Simulation summary

Compound & Symmetry & System & Functional & Remark & Substitution energy E$_{sub}$ [eV] \\
\hline
triclinic ordered Hf$_{0.25}$Zr$_{0.75}$N & P$\bar{1}$, #2 & N-site Se (Se$_{N}$) (site 5 of 5), 1 in every 16 substituted & SevenNet-l3i5 (machine-learned potential) & - & 3.37 \\
rhombohedral InBNSb & R3m, #160 & N-site C (C$_{N}$), 1 in every 7 substituted & PBEsol & - & 1.30 \\
α-FeBiO$_{3}$ & - & Fe-site Mn (Mn$_{Fe}$), 1 in every 6 substituted & PBEsol & doubtful & -0.93 \\
monoclinic Pt$_{3}$TiSi$_{4}$ & Pm, #6 & Si-site As (As$_{Si}$) (site 1 of 4), 1 in every 16 substituted & PBEsol & doubtful: it includes the strain energy of another functional's geometry & 0.56 \\
NbMoS2Se2 & P-6m2 & Cr substituting for Mo, 1 in 4 & r²SCAN+rVV10 & doubtful: the cells may differ in a second way, such as a distortion that only some of them made, so their differences needn't come from the stated change & 1.15 \\
orthorhombic Sc$_{2}$InN$_{3}$ & Amm2, #38 & In-site Sn (Sn$_{In}$) (site 1 of 2), 1 in every 4 substituted & MACE-MPA-0 (machine-learned potential) & - & 0.23 \\
cubic Ag$_{3}$AsS$_{4}$ & P$\bar{4}$3m, #215 & As-site Si (Si$_{As}$), 1 in every 4 substituted & PBE & - & -1.87 \\
rhombohedral BiPtSb & R3, #146 & Sb-site Si (Si$_{Sb}$) (site 2 of 2), 1 in every 8 substituted & TPSS & doubtful: it includes the strain energy of another functional's geometry & 0.42 \\
tetragonal ordered In$_{0.2}$Ga$_{0.8}$N & I$\bar{4}$, #82 & N-site Se (Se$_{N}$) (next to 4 Ga), 1 in every 15 substituted & PBEsol & - & 2.21 \\
hexagonal MoTaS$_{4}$ & P$\bar{6}$m2, #187 & S-site P (P$_{S}$) (next to 3 Mo), 1 in every 16 substituted & MACE-MPA-0 (machine-learned potential) & doubtful: it includes the strain energy of another functional's geometry & 1.30 \\
monoclinic HfMgSi$_{2}$O$_{7}$ & C2, #5 & Mg-site Au (Au$_{Mg}$), 1 in every 4 substituted & MACE-MPA-0 (machine-learned potential) & - & 6.75 \\
Ga3Al2As5 & Cm & Bi substituting for As (site 4 of 5), 1 in 15 & PET-OMat-S (machine-learned potential) & - & 1.23 \\
HfTiN2 & P4/mmm & O substituting for N (next to 2 Hf and 4 Ti), 1 in 16 & SevenNet-0 (machine-learned potential) & - & -1.23 \\
Mg5Ge & R32 & Zn substituting for Mg (next to 3 Ge and 9 Mg), 1 in 20 & PBE & doubtful & -0.07 \\
BN & P-6m2 & O substituting for N (site 1 of 2), 1 in 18 & rev-vdW-DF2 & - & 1.35 \\
Al4Se3S & P3m1 & As substituting for S, 1 in 4 & PBE+D3(BJ) & - & 2.21 \\
trigonal MoTaSe$_{3}$Te & P3m1, #156 & Se-site P (P$_{Se}$) (site 1 of 3), 1 in every 12 substituted & rev-vdW-DF2 & - & 0.98 \\
Pt & Fm-3m & Pd substituting for Pt, 1 in 27 & r²SCAN+SOC & doubtful: it includes the strain energy of another functional's geometry & -0.13 \\
rhombohedral ordered Sc$_{0.6}$Al$_{0.4}$N & R$\bar{3}$m, #166 & Al-site Ga (Ga$_{Al}$), 1 in every 8 substituted & PBE & doubtful: it includes the strain energy of another functional's geometry & 2.38 \\
orthorhombic ordered Si$_{0.5}$Sn$_{0.5}$ & Imm2, #44 & Si-site Mg (Mg$_{Si}$) (site 2 of 3), 1 in every 15 substituted & r²SCAN & doubtful & 0.56 \\
WMoSSe3 & P3m1 & Te substituting for Se (site 1 of 3), 1 in 12 & PET-OMat-S (machine-learned potential) & doubtful: it includes the strain energy of another functional's geometry & 0.66 \\
orthorhombic TaTiO$_{4}$ & Cmmm, #65 & Ta-site Bi (Bi$_{Ta}$), -1% (100) epitaxial strain ({110} in tetragonal indexing), dopant fraction 1/4 & WC & doubtful: it includes the strain energy of another functional's geometry & 5.36 \\
α-PbO2-type TiO$_{2}$ & - & O-site N (N$_{O}$), 1 in every 16 substituted & r²SCAN+rVV10 & doubtful: it includes the strain energy of another functional's geometry & 5.02 \\
rhombohedral ZnSiN$_{2}$ & R3m, #160 & Zn-site Cu (Cu$_{Zn}$), 1 in every 7 substituted & PBE+D3(BJ) & - & 1.60 \\